At the r²SCAN on r²SCAN+rVV10 geometries level, an O atom (bonded to C, and to Mo of the surface; one of 2 alike) of intact adsorbed dicobalt hexacarbonyl tert-butylacetylene on bare Mo(110) (coverage 0.65 per nm²) (remark: partly dissociated, with a bond stretched by over 18%) shows a Bader charge on O in the ground state of -1.15 e, an O Bader charge (core-hole state, incl. hole charge) of -0.76 e, a gain in QTAIM electron population of the adsorbate due to the core hole (exaggerates the charge transfer) of 0.86 and a range of initial-state O 1s core-level shifts among like atoms (max − min) of 0.11 eV.
At the ωB97M-V/SMD//B3LYP-D4 with 12 explicit outer waters level, the aqueous equilibrium [Hf(H3SiO4)(OH)(H2O)5]²⁺ ⇌ [Hf(H3SiO4)(OH)2(H2O)3]⁺ + H2O + H⁺ (ligand, in any protonation state: silicate) (remark: this method missed its lab check; the method's mean absolute error on like measurements is 1.6 log units) shows a negative base-10 logarithm of the acid dissociation constant at 25 °C of -0.1 and a ΔrG° at 25 °C of -0.6 kJ mol⁻¹.
At the PBEsol on rescaled r²SCAN geometries level, an excess hydrogen atom in a-W4N (in one cell, at the most stable site, with nearby atoms W 1.87, W 1.87, W 1.94 Å away, without zero-point energy) (remark: not checked against measurements; a learned potential made the glass) shows a dissolution energy per atom from gaseous H2 at the most stable site of -0.38 eV.
According to DD-PBE0 on HSE06 geometries, a complex of a vanadium substitutional on Si and a F substitutional on C in 4H-SiC (4H polytype, charge +2, spin 1, on the hexagonal site of C and the quasi-cubic site of Si, about C1 symmetry, nucleus: C with 3 Si at 1.86 to 1.87 Å and 1 V at 2.03 Å, 2.03 Å from the atom with the most spin) has an A_iso(¹³C) of -14.3 MHz, a ¹³C anisotropic hyperfine parameter b (A∥ = a + 2b) of -0.47 MHz and an atomic spin population (Voronoi partitioning) of -0.007 electrons.
According to DFT (r2SCAN), an O atom (neighbours Ga at 1.91 Å (which has 3 O), Zn at 1.95 Å (4 O), In at 2.16 Å (6 O); 2.86 Å from the defect) at an O vacancy with one H 2.2 Å away (charge 0; as H on metal; the missing O was bonded to 2 In and 1 Ga; the metals nearest to the vacant site are In at 1.7 Å, Ga at 1.9 Å, In at 2.9 Å, Zn at 3.2 Å and In at 3.4 Å) in amorphous In-Ga-Zn-O (In:Ga:Zn = 3:1:1) (remark: not checked against measurements; a learned potential made the glass; it may ionize in a larger cell; this form is never the stable one in HSE06) has a ¹⁷O isotropic hyperfine coupling constant of -97.0 MHz, a principal ¹⁷O HFCC (smallest in magnitude) of -81.0 MHz, an oxygen-17 principal hyperfine parameter A of intermediate magnitude of -82.0 MHz and a ¹⁷O hyperfine principal value (largest in magnitude) of -126 MHz.
According to DFT (r2SCAN), C replacing N at an edge-type threading dislocation with an a-type Burgers vector in AlN (space group P6_3mc, no. 186) (Burgers vector 1/3⟨11-20⟩, line along [0001], glide plane (1-100), core structure: 4 ring, one defect per 10.0 Å of line) (remark: not checked against measurements) has a Fermi level above the bulk VBM at which the defect at the core changes between charge states +2 and +1 of 0.87 eV, a Fermi level above the bulk VBM at which the defect at the core changes between charge states +1 and -1 of 1.25 eV, a bulk defect level (+1/0) above Ev of 0.23 eV and a bulk defect level (0/-1) above Ev of 1.21 eV.
At the DFT (r2SCAN) level, an O atom (bonded to 2 In and 2 Zn; 3.30 Å from the defect) at an O vacancy (charge +2; the missing O was bonded to 2 In and 2 Zn; nearest metals In at 2.4 Å, In at 2.7 Å, Zn at 2.7 Å, Zn at 2.7 Å and Zn at 2.7 Å) in amorphous InZnO_x (In/Zn = 1/1) (remark: not checked against measurements; a learned potential made the glass; without the cell's charged background, about 0.2 eV higher per unit of positive charge; with the core hole its sign may differ) shows an initial-state contribution to the O 1s binding energy shift from the average over O atoms in the defect-free film of 0.31 eV and an initial-state O 1s core-level shift (CLS) from the same atom's binding energy in the pristine structure of -0.07 eV.
At the r²SCAN+rVV10 level, the removal of one surface atom as Nb(g) on initially bare Nb(110), after adsorbing 13.0 O per nm² (0.92 nm² cell) (remark: not checked against measurements; an upper bound) shows an energy cost of removal at the easiest site found, with any ligands abstracted from the surface of 6.78 eV.
At the RPBE on rescaled r²SCAN geometries level, interstitial Br in Ru2Al3 (space group I4/mmm) (under 1 bar of Br2, if no compound forms) (remark: not checked against measurements; the small cell strains the interstitial, raising its energy) shows a log10 of the bromine solubility (atoms per host atom) at 100 °C of -89.7, a log10 of the bromine solubility (atoms per host atom) at 400 °C of -52.2 and a log10 of the bromine solubility (atoms per host atom) at 800 °C of -34.8.
At the r²SCAN+rVV10 level, polar o-HfO2 with 18.8% of the cations replaced by Tb and 4.69% of the O sites left vacant as compensation (stress-free, one quasi-random Hf26Tb6O61 cell, single domain, axis 1 the long one and 3 along the polarization as counted from fluorite) (remark: the polar phase is strongly distorted) shows a frozen-ion piezoelectric constant e33 of 0.33 C/m2, an internal-strain contribution to the piezoelectric constant e33 of -1.18 C/m2 and an unrelaxed-ion elastic constant C33 of 432 GPa.
According to PBEsol ΔSCF on HSE06 geometries, a Ga atom (bonded to 4 O at 1.80 to 1.90 Å; 2.4 Å from the defect's centre; 6.8 Å into the amorphous InGaZnO4 from the interface) at an O vacancy with added 2 H (charge +4; 5.5 Å into the amorphous InGaZnO4 from the interface) in a stack of amorphous HfO2 on amorphous InGaZnO4 (remark: atoms' shifts narrowly missed their lab check; one small model of the interface; includes a wider rearrangement of the stack; atoms move off their sites; the passivant doesn't stay bonded at the defect) has a defect-induced shift in the Ga 2p binding energy of the same atom of 0.80 eV, a Ga 2p binding-energy shift excluding final-state screening, vs. the same atom with no defect of 0.79 eV and a final-state component of the Ga 2p CLS vs. the same atom in the defect-free cell of 0.01 eV.
At the DFT (r2SCAN) level, a Zn atom (bonded to 4 O; 3.88 Å from the defect) at an O vacancy (charge 0; the missing O was bonded to 2 In and 2 Zn; nearest metals In at 1.7 Å, Zn at 1.7 Å, In at 2.4 Å, Zn at 2.7 Å and Zn at 3.1 Å) in amorphous In-Ga-Zn oxide (In:Ga:Zn = 5:1:6) (remark: such values missed their lab check; a learned potential made the glass) shows a zinc-67 quadrupolar coupling C_Q of 7.5 MHz and a η (EFG) of 0.58.
According to hybrid DFT (HSE06), a Li–Ag defect pair (Li_i–Ag_Zn) in ZnO (charge +1, spin 1/2, about Cs symmetry, nucleus: Zn with 4 O at 1.95 to 1.99 Å, 2.97 Å from the atom with the most spin, mean of 2 alike) (remark: the isotropic part lacks core polarization) has an a_iso(⁶⁷Zn) of -6.82 MHz and a b(⁶⁷Zn) (hyperfine convention A∥ = a + 2b) of -0.81 MHz.
According to rev-vdW-DF2, the reaction Ir(C2H4)2(acac)(g) + 1.528 B2H6(g) → Ir(s) + 1/2 Hacac(g) + 11/6 CH3CHCH2(g) + CO(g) + 55/18 BH3(g) (Hacac: acetylacetone (enol), acac: acetylacetonate) (remark: this method missed its lab check, putting depositions too far uphill) has a reaction energy without zero-point or thermal corrections of 3.20 eV, a thermodynamic driving force as ΔG of reaction at 200 °C, each gas at 1 bar of -0.25 eV, a thermodynamic driving force as ΔG of reaction at 300 °C, each gas at 1 bar of -0.88 eV and a thermodynamic driving force as ΔG of reaction at 400 °C, each gas at 1 bar of -1.51 eV.
At the DLPNO-CCSD(T)/CBS//B3LYP-D4 plus ωB97M-V/SMD solvation level, the aqueous cleavage of the Si-Cl bond of Si(SiH3)3-Cl (a cluster model of silicon after a halogen's etch) by OH⁻ (2 further explicit waters, etchant at 1 mol/L, direct path with no adduct) (remark: this method missed its lab check; no saddle was found, so a constrained structure stands in for it) shows a relative free energy of the TS (Si-O formation, Si-Cl cleavage and H transfer, separated reactants = 0, 25 °C) of 37.3 kJ mol⁻¹.
According to harmonic transition-state theory on r²SCAN+rVV10//rev-vdW-DF2, the reaction CO* → C* + O* on Al/Co-terminated CoAl(110) precovered with 6.6 O per nm² (0.91 nm² cell) (remark: the same calculation in rev-vdW-DF2 missed its lab check on clean surfaces' barriers; the energy of spin polarization is rev-vdW-DF2's; any barrier to entering the layer is left out; the slab's lower magnetic state isn't used) has a log10 of the reactive sticking coefficient at 300 °C, neglecting site blocking by the layer of 0.0.
According to rev-vdW-DF2, Al-terminated NiAl(100) with subsurface interstitial H (the most weakly bound atom of an adsorbed layer of 10.6 H atoms/nm² (7 per cell), with the others left on the surface, most stable site up to 2.15 Å deep) (remark: this method missed its lab check on pure metals) has a relative energy (on-surface hydrogen taken as zero) of 0.60 eV.
According to HSE06 on r²SCAN geometries, an O atom (neighbours Zn at 2.04 Å (which has 4 O), In at 2.19 Å (5 O), In at 2.22 Å (5 O), Zn at 2.27 Å (4 O); 3.88 Å from the defect) at interstitial H (charge -1; as H on metal; nearest metals In at 1.9 Å, In at 2.0 Å, In at 3.0 Å, Zn at 3.5 Å and Zn at 3.6 Å) in amorphous In-Ga-Zn-O (In:Ga:Zn = 2:1:3) (remark: such values missed their lab check; a learned potential made the glass; usually not the lowest form at this charge; includes a lasting rearrangement of the glass) has a C_Q(¹⁷O) of 3.14 MHz and a η (EFG) of 0.70.
According to r²SCAN-D4//ωB97X-D3(BJ), the gas-phase dissociative ionization e⁻ + Mg(OH)(dmap) → Mg(dmap) + OH⁺ + 2 e⁻ (dmap: 1-dimethylamino-2-propoxo) (remark: not checked against measurements) has a reaction threshold energy from thermochemistry at 0 K of 17.72 eV.
At the DFT (r2SCAN) level, an As interstitial (As_i) in zircon-type ZrSiO4 shows a Bader charge on As for defect charge state q = +5 of 2.84 e, a Bader charge on As for defect charge state q = +1 of 0.57 e, a Bader charge on As for defect charge state q = -1 of -0.48 e and a Bader charge on As for defect charge state q = -3 of -1.42 e.
According to HSE06 on r²SCAN+rVV10 geometries, rock-salt AlN co-doped with 12.5 at.% Ga and 12.5 at.% Lu (cation basis) (stress-free, one quasi-random Al36Ga6Lu6N48 cell) (remark: the same calculation in r2SCAN+rVV10 missed its lab check) has a total energy relative to the wurtzite structure of 372.1 meV per formula unit.
According to ωB97M-V//ωB97X-D3(BJ), the gas-phase dissociative electron attachment e⁻ + La(vinyl)3 → La(vinyl)2⁻ + C2H3 (remark: not checked against measurements) has a reaction threshold energy from thermochemistry at 0 K of 2.84 eV.
At the r²SCAN+rVV10 level, a shorted capacitor of polar (Pca21) Hf0.5Zr0.5O2 (001) between O-ended RuO2(100) electrodes (8 cation planes thick, ordered alloy, rutile RuO2 strained to fit the film, abrupt single-domain model, polarization counted from cubic fluorite, with 1/2 H added for each outermost cation at its top interface, polarized toward the top interface) (remark: not checked against measurements; an electrode reconstructed; sensitive to spin) shows a displacement field D in the middle of the film of 35.3 μC/cm².
At the rev-vdW-DF2 level, In_4 on unpassivated Si(100) p(2×2) (buckled-dimer reconstruction) (unreacted with the surface) (remark: the same calculation in r2SCAN+rVV10 missed its lab check; the flat form isn't level) shows an energy of the heaped or upright form relative to the flat-lying form of 1.52 eV.
At the hybrid DFT (HSE06) level, a Tc substitutional on Sn (Tc_Sn) in cassiterite (SnO2) (charge 0, spin 3/2, about D2h symmetry, nucleus: Sn with 6 O at 2.06 to 2.07 Å, 3.19 Å from the atom with the most spin, mean of 2 alike) shows an atomic spin population (Voronoi partitioning) of 0.011 electrons, an integrated s spin density inside the atomic PAW sphere of 0.011 electrons, a local p-channel spin population (PAW-sphere projection) of 0.005 electrons, an atomic d spin population ρd (PAW sphere) of 0.001 electrons and a f-orbital spin population in the atom's PAW sphere of 0.001 electrons.
At the r²SCAN+rVV10 level, a shorted VN/KNbO3/VN ferroelectric capacitor (tetragonal P4mm film, all layers (001)-oriented) (16 cation planes thick, ending in NbO2 below and KO above, rock-salt VN strained to fit the film, started as one domain, polarized away from the top interface, at the interface that the polarization points toward) (remark: not checked against measurements) shows a number of contacts per unit area between film Nb and electrode V atoms of 25.4 per nm², a closest Nb(film)···V(electrode) contact of 2.81 Å and an average contact length d_avg from niobium in the film to vanadium in the electrode of 2.84 Å.
At the harmonic transition-state theory on optB88-vdW//rev-vdW-DF2 level, SiH3CH3(ads) → CH3(ads) + SiH3(ads) on Si-terminated MoSi2(112) (tetragonal phase) precovered with 12.1×10¹⁴ O atoms/cm² (1.24 nm² cell) (remark: the same calculation in rev-vdW-DF2 missed its lab check on clean surfaces' barriers; the layer has a lower arrangement that the search missed; the surface itself rearranges; may include a further rebuilding of the surface; only an estimate, as no saddle converged) shows a log10 of the reactive sticking coefficient at 300 °C, neglecting site blocking by the layer of -11.8.
At the r²SCAN+rVV10 level, the reaction Y-O + NH3 → Y-NH2 + H-O of one molecule with one Y-O bond in amorphous Y2O3 network (at one 2.33 Å bond picked for a low product, with the attacked Y bonded to 7 O, and the leaving O to 4 Y at angles of 103°, 132° and 139° to the bond, with the molecule beside it, before it reacts) (remark: a learned potential made the glass; other bonds change too) shows a leaving-group distance d(Y–O_lg) at the attacked Y of 4.12 Å, a d(Y–N) between the attacked atom and the N from the molecule of 2.80 Å, a separation of the migrating hydrogen from the molecule-derived nitrogen of 1.03 Å and an O···H distance (leaving atom to transferred atom) of 1.92 Å.
At the HSE06 (relaxed in HSE06) level, hydrogen interstitial defect in a-Sn-Zn-O, Sn/Zn = 2/1 (remark: a learned potential made the glass; probably too shallow; leaves out levels buried in the valence band) shows a σ(occupied KS H level) over sites, q = -1 of 0.11 eV.
At the ωB97M-V//r²SCAN+rVV10 level, aniline adsorbed on fluorinated bixbyite In2O3(111), with 10.1 F per nm² (coverage 0.56 per nm², intact) (remark: not checked against measurements; one of several forms of this termination; a bond of the surface opens) shows an energy of adsorption, negative when adsorption is favorable of -1.88 eV.
According to hybrid DFT (HSE06), interstitial H near the interface of Al2O3 on Ge(001) (0.9 Å into the amorphous Al2O3 from interface 1, the upper (001) face of Ge against Al2O3, bonded to 1 O at charge +1, bonded to 1 O at charge -1) (remark: one site in one model; a metastable level; includes a wider rearrangement of the stack; the H stays a proton, with its electrons on the stack's own atoms; this method missed its lab check; includes rebonding) has a mass-weighted displacement ΔQ between charge states +1 and 0 of 11.4 amu^½ Å.
According to G0W0@ωB97X-D3(BJ)//ωB97X-D3(BJ), gaseous NbOF2 (name: difluorooxoniobium) (remark: not checked against measurements) has an ionization energy of occupied level 1, counted from the highest, degenerate levels grouped of 9.1 eV, an ionization energy of occupied level 2, counted from the highest, degenerate levels grouped of 12.8 eV, an ionization energy of occupied level 3, counted from the highest, degenerate levels grouped of 13.1 eV, an ionization energy of occupied level 4, counted from the highest, degenerate levels grouped of 13.3 eV, an ionization energy of occupied level 5, counted from the highest, degenerate levels grouped of 15.3 eV and an ionization energy of occupied level 6, counted from the highest, degenerate levels grouped of 15.7 eV.